Ba2BiSbO4Cl2 (Amm2), neutral Cl vacancy (VCl) (4-fold site), 30-atom cell, from the pure elements / PBEsol / formation energy 4.02 eV
Janus SnSSe (P3m1), sheet, 2 layers / PBE+rVV10L (remark: doubtful) / electron affinity 5.57 eV